Calculated properties

formula, symmetry, system, theory, remark, result
Ga on As's site near the interface of Al2O3 on In0.5Ga0.5As(110), -, "3.1 Å into the In0.5Ga0.5As from interface 1, the upper (110) face of In0.5Ga0.5As against Al2O3, at a site bonded to 2 Ga + 2 In, Fermi level at the VBM of In0.5Ga0.5As, against α-Ga and grey As", HISS, one site in one model; a hybrid's energy for a metal is a doubtful reference; not checked against measurements, defect formation energy E_f for q = +2 1.88 eV; defect formation energy E_f for q = +1 2.16 eV; defect formation energy E_f for q = 0 2.14 eV; defect formation energy E_f for q = -1 3.04 eV; defect formation energy E_f for q = -2 3.94 eV
amorphous SiO2 with one OH group to six Si (modelled as Si36O75H6), -, "one CO2 molecule, at one cell's bottleneck, in a ring of 11 Si and 11 O atoms, centred 1.91 Å from the nearest atom of the undisturbed glass, closest contact O to H 2.18 Å", PBE0-D3(BJ) on r²SCAN+rVV10 geometries, not checked against measurements; the glass is a bond-switching model, "gas permeation barrier, taken as the maximum insertion energy along the easiest path through the glass with respect to the free gas 1.08 eV; overall diffusion barrier along the optimal minimum-energy path (MEP) through the glass, referenced to the lowest-energy site 1.35 eV"
wurtzite GaN, P63mc, "In on Ga's site next to a vacancy of N, charge +2, spin 1/2, about Cs symmetry, nucleus: Ga with 3 N at 1.88 to 1.89 Å, 3.32 Å from the atom with the most spin, mean of 2 alike", r²SCAN on HSE06 geometries, -, ⁶⁹Ga quadrupole coupling constant 87.0 MHz; integrated spin magnetization in the atom's Voronoi volume 0.111 electrons
substitutional Ga on the Al site near the interface of Al2O3 on GaN(0001), -, "GaN(000-1)/a-Al2O3, N face, interface 2, 0.9 Å into a-Al2O3, site coordinated by 1 N + 3 O", HSE06 hybrid DFT, one site in one model, "net spin moment, q = 0 0.00 μB; nearest-neighbor distance of the Ga atom, to O, charge state 0 1.779 Å; atomic charge of Ga in the intrinsic atomic orbital basis, charge state 0 1.10 e"
MoSi2 (molybdenum disilicide), "I4/mmm, no. 139", "vacancy-mediated migration of Bi, occupying the Si lattice site, associated with a missing Si atom", r2SCAN meta-GGA, this method missed its lab check; may not be converged with the cell's size, diffusion activation energy at constant vacancy concentration -0.17 eV
β-Si3N4(0001) with 6.0 NH2 and 6.0 NH per nm², -, "etch step (*N)2SiF2 + HCl(g) + H2O(g) → (*N)SiClF2 + *NH + H2O(g) (HCl breaking the Si-N back bond, with H2O as the proton's relay; once the site has reacted with 1 HF; the site also has a dative bond to *NH2), 1.50 nm² cell", rev-vdW-DF2//r²SCAN+rVV10, not checked against measurements; other bonds change too, "rxn energy (sep. reactants → sep. products, best site found) -0.94 eV"
B4 zinc oxide, -, "Li_i–N_O complex, charge 0, Cs symmetry, local vibrational mode: the 4th highest of 6", r2SCAN meta-GGA, "its lab check passed, but had no case like this; may lie within the host's longitudinal optical band", harmonic ¹⁴N → ¹⁵N isotope shift for the defect N atom -1.5 cm-1; harmonic isotope shift for ⁷Li → ⁶Li substitution at the defect Li site 18.5 cm-1
amorphous indium-gallium oxide (3:1 In:Ga), -, "O atom (bonded to 3 In and 1 Ga at 2.05 to 2.24 Å), quenched structure 5, no defects", HSE06 on r²SCAN geometries, such values missed their lab check; a learned potential made the glass, ¹⁷O NMR quadrupolar coupling parameter C_Q 1.53 MHz
reaction Ru(CH2CHCH2)2(cod)* → Ru(CH2CHCH2)(cod)* + CH2CHCH2* on Ru(0001) precovered with 7.5 O per nm², -, "1.59 nm² cell, cod: 1,5-cyclooctadiene", rev-vdW-DF2, this method missed its lab check on clean surfaces' barriers; the saddle is mainly another motion than the bond's breaking; the clean surface's value is doubtful, "ETS(covered) − ETS(clean), both relative to the gas phase 0.82 eV"
bilayer of BiTeBr (Te-Bi-Br from the bottom) on BiTeBr (Br-Bi-Te from the bottom) sliding from AcB CaB to AcB AbC stacking, -, "stacking listed bottom to top, anions in uppercase", rev-vdW-DF2, not checked against measurements, lattice parameter fixed to that of the isolated monolayer 4.279 Å; change in electrostatic potential difference across the slab (vacuum above minus vacuum below) 90.1 mV; switchable 2D polarization (half the absolute change in out-of-plane dipole moment per unit area) 0.399 pC/m; monolayer 2D elastic constant C11 29.4 N/m; monolayer 2D elastic constant C12 7.7 N/m
NbC (niobium carbide), "Fm-3m, no. 225", "vacancy-mediated migration of Ge, occupying the C lattice site, associated with a missing C atom", RPBE on r²SCAN geometries, the same calculation in r2SCAN missed its lab check; the ideal crystal is unstable in this method, diffusion activation energy at constant vacancy concentration 3.05 eV
free-standing (111) slab of monoclinic (P21/c) ZrO2 with 6 cation layers, -, "clean surfaces, 2 La substituting for Zr and 1 O vacancy per 49 Å² cell, dopants in the surface cation layer", r²SCAN+rVV10, not checked against measurements, "layer-resolved mean bond-vector change on doping, cation layer 1 from the dopant side 0.53 Å; layer-resolved mean bond-vector change on doping, cation layer 2 from the dopant side 0.24 Å; layer-resolved mean bond-vector change on doping, cation layer 3 from the dopant side 0.06 Å; layer-resolved mean bond-vector change on doping, cation layer 4 from the dopant side 0.02 Å; layer-resolved mean bond-vector change on doping, cation layer 5 from the dopant side 0.01 Å; layer-resolved mean bond-vector change on doping, cation layer 6 from the dopant side 0.00 Å"